Within r2SCAN, a N_O center in beta-gallia (C2/m) (lowest-energy configuration for each charge state) (remark: not checked against measurements) is found to have a charge-state +1 relaxation volume, Fermi level pinned to the valence band edge of 3.5 Å^3, a relaxation volume ΔV_rel of the +1 charge state, Fermi energy at the conduction band edge of 10.7 Å^3, a dE_f/dε_∥ ((001) biaxial strain, tension positive, charge state +1, EF = E_VBM) of -193 meV/% and a linear coefficient of E_f(ε) for uniaxial stress in the [100] direction, ε > 0 in tension, charge state +1, εF at the VBM of -103 meV/%.
Within r2SCAN, substitutional vanadium in ruthenium metal (P6_3/mmc) is found to have a point-defect relaxation volume from a 216-site supercell calculation of -0.4 Å^3, a minimum interatomic distance between the defect atom and Ru of 2.63 Å and a Bader charge on the V point-defect atom of 1.17 e.
Within HSE06, a B_i center in baddeleyite-type hafnium dioxide (lowest-energy configuration for each charge state) (remark: not checked against measurements) is found to have a charge-state +1 relaxation volume, Fermi level pinned to the valence band edge of 4.7 Å^3, a relaxation volume ΔV_rel of the +1 charge state, Fermi energy at the conduction band edge of 4.7 Å^3, a dE_f/dε_∥ ((001) biaxial strain, tension positive, charge state +1, EF = E_VBM) of -134 meV/% and a linear coefficient of E_f(ε) for uniaxial stress in the [100] direction, ε > 0 in tension, charge state +1, εF at the VBM of -52 meV/%.
Within HSE06, the (Zn_Al–V_N) defect complex in wurtzite aluminum nitride (P6_3mc) (lowest-energy configuration for each charge state) (remark: not checked against measurements) is found to have a charge-state +1 relaxation volume, Fermi level pinned to the valence band edge of 5.7 Å^3, a relaxation volume ΔV_rel of the +1 charge state, Fermi energy at the conduction band edge of 12.7 Å^3, a dE_f/dε_∥ ((001) biaxial strain, tension positive, charge state +1, EF = E_VBM) of -9 meV/%, a minimum ∂E_form/∂ε over orientations, uniaxial tension along [100] with lateral relaxation, charge state +1, Fermi level at Ev of -10 meV/% and a max. dE_f/dε over orientations (uniaxial stress ∥ [100], tensile ε > 0, q = +1, EF = E_VBM) of 0 meV/%.
An Al_i center in cubic diamond (carbon) (at the global minimum of its migration energy profile) was studied in PBEsol (remark: the same calculation in r2SCAN missed its lab check), where its charge-state +3 relaxation volume, Fermi level pinned to the valence band edge equals 14.5 Å^3 and its relaxation volume ΔV_rel of the +3 charge state, Fermi energy at the conduction band edge equals 17.0 Å^3.
Interstitial B in 4H-SiC (P63mc) (in its lowest form at each charge) was studied in r2SCAN (remark: not checked against measurements), where its charge-state +3 relaxation volume, Fermi level pinned to the valence band edge equals 2.0 Å^3, its relaxation volume ΔV_rel of the +3 charge state, Fermi energy at the conduction band edge equals 3.1 Å^3, its dE_f/dε_∥ ((001) biaxial strain, tension positive, charge state +3, EF = E_VBM) equals -161 meV/% and its linear coefficient of E_f(ε) for uniaxial stress in the [100] direction, ε > 0 in tension, charge state +3, εF at the VBM equals -64 meV/%.
A Li_i center in zincite (zinc(II) oxide) (lowest-energy configuration for each charge state) was studied in r2SCAN (remark: not checked against measurements), where its charge-state +1 relaxation volume, Fermi level pinned to the valence band edge equals 6.4 Å^3, its relaxation volume ΔV_rel of the +1 charge state, Fermi energy at the conduction band edge equals 8.0 Å^3, its dE_f/dε_∥ ((001) biaxial strain, tension positive, charge state +1, EF = E_VBM) equals -74 meV/% and its linear coefficient of E_f(ε) for uniaxial stress in the [100] direction, ε > 0 in tension, charge state +1, εF at the VBM equals -19 meV/%.
The (Cl_O–V_O) defect complex in cubic yttrium(III) oxide (at the global minimum of its migration energy profile) was studied in HSE06 (remark: a rival form or path lies close; not checked against measurements), where its charge-state +3 relaxation volume, Fermi level pinned to the valence band edge equals 14.1 Å^3 and its relaxation volume ΔV_rel of the +3 charge state, Fermi energy at the conduction band edge equals 28.0 Å^3.
Within DD-r2SCAN, an As_i center in calcium fluoride (Fm-3m) (at the global minimum of its migration energy profile) (remark: a rival form or path lies close; not checked against measurements) is found to have a charge-state -1 relaxation volume, Fermi level pinned to the valence band edge of 37.3 Å^3 and a relaxation volume ΔV_rel of the -1 charge state, Fermi energy at the conduction band edge of 26.0 Å^3.
A H_i center in tantalum mononitride (P-6m2) (lowest-energy site, H coordinated by 3 Ta and 6 N) was studied in r2SCAN (remark: rough, from a coarse k-mesh), where its V_rel equals 2.3 Å^3.
A Hg_Ga center in IGZO (P2/m) (ordered cation distribution, stable (not metastable) configuration for each charge state) was studied in r2SCAN (remark: not checked against measurements), where its relaxation volume ΔV_rel of the 0 charge state equals 11.6 Å^3.
Within r2SCAN, B on Ga's site next to O on N's site in wurtzite GaN (P63mc) (in its lowest form at each charge) (remark: not checked against measurements) is found to have a charge-state +1 relaxation volume, Fermi level pinned to the valence band edge of -8.2 Å^3, a relaxation volume ΔV_rel of the +1 charge state, Fermi energy at the conduction band edge of -2.5 Å^3, a dE_f/dε_∥ ((001) biaxial strain, tension positive, charge state +1, EF = E_VBM) of 72 meV/%, a minimum ∂E_form/∂ε over orientations, uniaxial tension along [100] with lateral relaxation, charge state +1, Fermi level at Ev of -12 meV/% and a max. dE_f/dε over orientations (uniaxial stress ∥ [100], tensile ε > 0, q = +1, EF = E_VBM) of 98 meV/%.
A N_Si center in niobium disilicide (P6_222) was studied in r2SCAN, where its point-defect relaxation volume from a 243-site supercell calculation equals -5.1 Å^3, its minimum interatomic distance between the defect atom and Si equals 1.98 Å, its off-centre displacement of the N defect atom from its site equals 0.63 Å and its Bader charge on the N point-defect atom equals -1.67 e.
Within HSE06, an Y_Si center in silicon-I (lowest-energy configuration for each charge state) is found to have a charge-state -1 relaxation volume, Fermi level pinned to the valence band edge of 9.5 Å^3, a relaxation volume ΔV_rel of the -1 charge state, Fermi energy at the conduction band edge of 12.3 Å^3, a dE_f/dε_∥ ((001) biaxial strain, tension positive, charge state -1, EF = E_VBM) of -73 meV/%, a minimum ∂E_form/∂ε over orientations, uniaxial tension along [110] with lateral relaxation, charge state -1, Fermi level at Ev of -43 meV/% and a max. dE_f/dε over orientations (uniaxial stress ∥ [110], tensile ε > 0, q = -1, EF = E_VBM) of -25 meV/%.
The (B_Mg–V_O) defect complex in magnesia (Fm-3m) (lowest-energy configuration for each charge state) was studied in DD-r2SCAN (remark: not checked against measurements), where its charge-state +3 relaxation volume, Fermi level pinned to the valence band edge equals 9.4 Å^3, its relaxation volume ΔV_rel of the +3 charge state, Fermi energy at the conduction band edge equals 40.5 Å^3, its (dE_f/dε_∥)_min over orientations, (001) biaxial strain, tension positive, q = +3, EF = E_VBM equals -215 meV/%, its max. slope of formation energy vs. (001) biaxial tensile strain across orientational variants of the defect, q = +3, EF = VBM equals -116 meV/%, its minimum ∂E_form/∂ε over orientations, uniaxial tension along [110] with lateral relaxation, charge state +3, Fermi level at Ev equals -123 meV/% and its max. dE_f/dε over orientations (uniaxial stress ∥ [110], tensile ε > 0, q = +3, EF = E_VBM) equals -33 meV/%.
Within r2SCAN, a B_Si center in sinoite (disilicon dinitride oxide) (lowest-energy configuration for each charge state) (remark: not checked against measurements) is found to have a relaxation volume ΔV_rel of the 0 charge state of -9.3 Å^3.
Within PBEsol, a Pd_Al center in aluminum (Fm-3m) (remark: this method missed its lab check) is found to have a V_rel of -5.8 Å^3, a rate of change of formation energy with (111) in-plane biaxial tensile strain of 33 meV/% and a strain derivative of the defect formation energy under uniaxial tension along [100] of 9 meV/%.
A Ti_Mo center in tetragonal molybdenum disilicide was studied in RPBE (remark: not checked against measurements), where its V_rel equals 1.5 Å^3, its rate of change of formation energy with (001) in-plane biaxial tensile strain equals 18 meV/% and its strain derivative of the defect formation energy under uniaxial tension along [100] equals 7 meV/%.
Within HSE06, the (C_O–F_O) defect complex in HZO (Pc) (ordered phase of the alloy, minimum-energy defect configuration at each q) (remark: not checked against measurements) is found to have a charge-state -1 relaxation volume, Fermi level pinned to the valence band edge of 7.0 Å^3, a relaxation volume ΔV_rel of the -1 charge state, Fermi energy at the conduction band edge of 5.2 Å^3, a dE_f/dε_∥ ((001) biaxial strain, tension positive, charge state -1, EF = E_VBM) of -99 meV/% and a linear coefficient of E_f(ε) for uniaxial stress in the [100] direction, ε > 0 in tension, charge state -1, εF at the VBM of 7 meV/%.
A Ti_i center in germanium-I (at the global minimum of its migration energy profile) was studied in r2SCAN (remark: this method missed its lab check), where its charge-state +1 relaxation volume, Fermi level pinned to the valence band edge equals 14.4 Å^3 and its relaxation volume ΔV_rel of the +1 charge state, Fermi energy at the conduction band edge equals 21.9 Å^3.
Within r2SCAN, N trapped at a vacancy of Al in nickel monoaluminide (Pm-3m) (N surrounded by 2 Ni and 3 Al, one Ni atom transferred from the Ni to the Al sublattice) (remark: rough, from a coarse k-mesh) is found to have a V_rel of -1.6 Å^3.
A Li_Al center in alpha-aluminium oxide (lowest-energy configuration for each charge state) was studied in HSE06 (remark: not checked against measurements), where its charge-state -2 relaxation volume, Fermi level pinned to the valence band edge equals 4.4 Å^3, its relaxation volume ΔV_rel of the -2 charge state, Fermi energy at the conduction band edge equals -12.0 Å^3, its dE_f/dε_∥ ((001) biaxial strain, tension positive, charge state -2, EF = E_VBM) equals -275 meV/% and its linear coefficient of E_f(ε) for uniaxial stress in the [100] direction, ε > 0 in tension, charge state -2, εF at the VBM equals -96 meV/%.
Within r2SCAN, the (V_Si–H_i) defect complex in hafnon (hafnium orthosilicate) (lowest-energy configuration for each charge state) (remark: not checked against measurements) is found to have a charge-state -3 relaxation volume, Fermi level pinned to the valence band edge of 9.1 Å^3, a relaxation volume ΔV_rel of the -3 charge state, Fermi energy at the conduction band edge of -2.9 Å^3, a dE_f/dε_∥ ((001) biaxial strain, tension positive, charge state -3, EF = E_VBM) of -116 meV/%, a minimum ∂E_form/∂ε over orientations, uniaxial tension along [100] with lateral relaxation, charge state -3, Fermi level at Ev of -66 meV/% and a max. dE_f/dε over orientations (uniaxial stress ∥ [100], tensile ε > 0, q = -3, EF = E_VBM) of -45 meV/%.
Li on Zr's site in monoclinic ZrO2 (P21/c) (in its lowest form at each charge) was studied in r2SCAN (remark: not checked against measurements), where its charge-state -3 relaxation volume, Fermi level pinned to the valence band edge equals 6.4 Å^3, its relaxation volume ΔV_rel of the -3 charge state, Fermi energy at the conduction band edge equals 6.1 Å^3, its dE_f/dε_∥ ((001) biaxial strain, tension positive, charge state -3, EF = E_VBM) equals -145 meV/% and its linear coefficient of E_f(ε) for uniaxial stress in the [100] direction, ε > 0 in tension, charge state -3, εF at the VBM equals -138 meV/%.